Q: What does PET-OMAD-S (machine-learned potential) give for YLa3 (space group P63/mmc, no. 194) (remark: doubtful: it relaxed to a cell whose proportions differ from the given one's by over 8%; without LO-TO splitting)?
A: The highest Γ-point phonon frequency is 102 1/cm.